Computed values

Ge2Si (space group No. 5), neutral vacancy on the Ge sublattice (site 2 of 4), 24-atom simulation cell | GFN1-xTB (tight binding) | calculated widest DOS gap near the Fermi level E_F 0.217 eV | calculated energy of the lowest unoccupied state relative to the highest occupied state 0.217 eV
(100)-oriented GeO2 surface (space group No. 62), thickness t = 7.2 Å | DFT (r2SCAN) | surface formation energy 1.29 J/m²
Cu2InGaTe4 (space group No. 121) | DFT (r2SCAN) | a 6.145 Å | c-axis lattice parameter 12.20 Å
Th3P4-type Pa3As4, neutral vacancy on the As sublattice, 28-atom simulation cell | DFT (r2SCAN) | average displacement of first-nearest-neighbor atoms away from the defect site 0.012 Å | maximum host-atom displacement 0.213 Å
(110)-oriented Si surface (space group No. 12), H-terminated 10.8 Å slab | mTASK | electron affinity χ 2.75 eV
LaRhPdSbAs (space group No. 129), neutral vacancy on the Rh sublattice, 30-atom simulation cell | MS-PBEl | electronic density of states near the Fermi level (within about 0.4 eV) 0.423 states/eV per atom
Ga2AlP2Sb (space group Cm), (010) surface, 6.0 Å film | DFT (LDA) | electron affinity χ 5.05 eV
ZrNbAl4 (space group No. 216), neutral vacancy on the Al sublattice, 24-atom simulation cell | hybrid DFT (HSE06) | electronic density of states near the Fermi level (within about 0.4 eV) 0.228 states/eV per atom
NbW2S3Se3 (space group No. 8) | HSEsol | electronic density of states near the Fermi level (within about 0.4 eV) 0.243 states/eV per atom
GeAs2Te4 (space group No. 166), Tl at the Ge position, on 1 of 4 sublattice sites | DFT (LDA) (remark: doubtful: it includes the strain energy of another functional's geometry) | ΔE_sub 0.16 eV
(11-20)-oriented Ga2Al2NP3 surface (space group No. 160), thickness t = 3.7 Å | HISS | ionization energy 6.58 eV
Cu2CdGeSe3S (space group Cm) | MACE-MPA-0 (machine-learned potential) | atomic volume 23.0 Å³/atom
Ca2AuBi (space group No. 225) | PET-MAD-S 1.6 (machine-learned potential) | ΔH_f -0.92 eV per atom
(100)-oriented Sr2Pd2Ag surface (space group No. 127), thickness t = 11.1 Å | DFT (r2SCAN) | E_vac − E_F 2.32 eV
W3VS7Te (space group No. 156), Ga at the W position (site 1 of 3), on 1 of 12 sublattice sites | r²SCAN+D3(BJ) (remark: doubtful: it includes the strain energy of another functional's geometry) | ΔE_sub 4.29 eV
MgZnGa4O8 (space group No. 12), neutral interstitial O, 28 atoms per supercell, pure elements as reference | r²SCAN+D3(BJ)-ATM (remark: doubtful: it includes the strain energy of another functional's geometry) | defect formation enthalpy ΔH_f 2.51 eV
Pb6Se5Te (space group No. 47) | DFT (LDA) | calculated widest DOS gap near the Fermi level E_F 0.216 eV | calculated energy of the lowest unoccupied state relative to the highest occupied state 0.216 eV
InAl2NAs2 (space group No. 1) | DFT-PBEsol | atomic volume 19.2 Å³/atom
Hf5Rh4Cu (space group No. 123) | hybrid DFT (HSE06) | electronic density of states near the Fermi level (within about 0.2 eV) 0.550 states/eV per atom
Pb2FeNbO6 (space group No. 38) | DFT (r2SCAN) (remark: not the ground state) | electronic density of states near the Fermi level (within about 0.4 eV) 0.135 states/eV per atom | spin polarization near E_F -70.01 % | largest atomic spin magnetic moment 4.040 μ_B [observed: PbFe0.5Nb0.5O3 (alloy, rhombohedral perovskite, R3): ordered moment = 0.8 μB (polycrystal, for Fe, 77 K, neutron diffraction)]
(010)-oriented InGa4AsSb4 surface (space group No. 8), thickness t = 8.6 Å | DFT-PBEsol | ionization energy 4.63 eV
(010)-oriented WMoGeSi3 surface (space group No. 63), thickness t = 11.9 Å | r²SCAN+D3(BJ)+SOC | electronic density of states near the Fermi level (within about 0.2 eV) 0.331 states/eV per atom
(10-11)-oriented BaBi2O6 surface (space group No. 162), thickness t = 7.4 Å | DFT (r2SCAN) | electron affinity χ 5.03 eV
Yb3Si5 (space group No. 157), Ga at the Si position (3-fold site), on 1 of 15 sublattice sites | DFT (r2SCAN) (remark: doubtful) | electronic density of states near the Fermi level (within about 0.4 eV) 4.261 states/eV per atom